DFT results

Formula	Case	Method	Remark	Result
one silver atom incorporated substitutionally on the silicon sublattice of TiSi2 (C54 phase) 0.5 Å below the Si/Ti-terminated (131) surface	axes a < b < c	RPBE on rescaled rev-vdW-DF2 geometries	the same calculation in rev-vdW-DF2 missed its lab check on pure metals	substitution energy of Ag for Si relative to bulk Ag and bulk Si 0.79 eV; E_seg (vs. equivalent site 4.6 Å deep, negative when this site is preferred) -1.49 eV
single Hf_Al defect in the first atomic layer of RuAl(110) (Al/Ru termination)	-	RPBE on rescaled rev-vdW-DF2 geometries	the same calculation in rev-vdW-DF2 missed its lab check on pure metals	substitution energy of Hf for Al relative to bulk Hf and bulk Al -0.48 eV; E_seg (vs. equivalent site 4.2 Å deep, negative when this site is preferred) -0.14 eV
Ag in place of one Ni atom 1.7 Å below the ferromagnetic Ni(100) surface	-	r2SCAN+rVV10 on rescaled rev-vdW-DF2 geometries	the same calculation in rev-vdW-DF2 missed its lab check on pure metals	formation energy of substitutional Ag on the Ni site, referenced to solid Ag and ferromagnetic solid Ni 1.39 eV; E_seg (vs. equivalent site 5.2 Å deep, negative when this site is preferred) 0.11 eV
H in place of one Si atom 0.6 Å below the Ni-terminated δ-Ni2Si(100) surface	axes b < a < c, H sits at the side of the vacancy, whose formation is included	rev-vdW-DF2	this method missed its lab check on pure metals; the clean slab may be magnetic	substitutional energy of H in place of Si (H from ½ H2 gas, Si to bulk Si) 2.18 eV